First-principles data

compound	symmetry	functional	calculated lowest direct bandgap [eV]
C32H22O2	P21/c, No. 14	DD-r2SCANH	3.067
C5H9Br4Hg2NO2	P1, No. 1	DFT (LDA)	2.703